At the r2SCAN level, CsAg2F6 (I422, tetragonal) shows a V/N of 17.9 Å3/atom. At the r2SCAN level, BaLaNiRuO6 (F-43m, cubic) shows a mass density of 7.12 g/cc and a cohesive energy of 5.66 eV/atom. At the r2SCAN+U level, Li2Ni2TiO5 (C2/c, monoclinic) shows a V/N of 8.8 Å3/atom. At the HSE06 level, CsScI3 (P63/mmc) shows a theoretical energy band gap of 1.17 eV. At the PBE level, lanthanum orthotellurate (Fm-3m, cubic) shows a V/N of 13.6 Å3/atom. At the r2SCAN level, MnNi2Zn2 (P4/m, tetragonal) shows a theoretical energy band gap of 0.00 eV. At the PBE level, Y2CoAlO6 (P21/m, monoclinic) shows a mass density of 5.71 g/cc, a ΔE vs. competing phases of 31 meV per atom and a cohesive energy of 6.34 eV/atom. According to r2SCAN+rVV10, NO3I (P-1, triclinic) has a ΔE_f of -0.12 eV/atom. According to r2SCAN, CoBeB (Cmcm, orthorhombic) has a largest local moment of 0.43 Bohr magnetons and an absolute value of the spin polarization at E_F of 0.0 %. According to r2SCAN, ScTiO3 (Pnma, orthorhombic) has a largest local moment of 0.60 Bohr magnetons, a magnetic polarization J of 0.22 T and an energy of the lowest non-ferromagnetic order relative to the ferromagnetic state of 9 meV per magnetic atom. According to r2SCAN, LiCuTe (F-43m, cubic) has a mass density of 5.48 g/cc, a ΔE vs. competing phases of 70 meV per atom and a cohesive energy of 3.14 eV/atom. According to optB86b-vdW, thallous fluoride (Pnma, orthorhombic) has a ΔE_f of -1.75 eV/atom. As measured, TlF (Pbcm) has a formation enthalpy of -324.7 kJ/mol (298 K).